First-principles data

Calculations on Ag1 In6 Sn1 in P-1 with r2SCAN yield an E_hull of 70 meV/atom.
With r2SCAN+U+rVV10, we obtain for As1 F2 Mn1 in P21/m a formation energy of -2.0 eV per atom.